DFT results

Q: What does DFT-HSE06 give for BiScO3 (R3c)?
A: The calculated least direct gap is 4.36 eV.

Task: estimate the optB86b-vdW result for rubidium tetrachlorocuprate(II) (Cmce).
Answer: calculated least direct gap 0.34 eV

Q: What does DFT-r2SCAN give for YTh2Pd2 (R-3) (remark: the magnetic order is undecided)?
A: The net magnetic moment is 0.12 μB per atom.

Task: estimate the r2SCAN, of the electrons alone, at long wavelengths result for Br3LiSn (P6_3).
Answer: birefringence 0.033 and refractive index 2.164